Calculated properties

| crystal | space group | system | method | remark | surface formation energy [J m-2] |
|---|---|---|---|---|---|
| Sc2N | I41/amd | (001) surface, 4.7 Å film | DFT-LDA | doubtful: it includes the strain energy of another functional's geometry | 1.6 |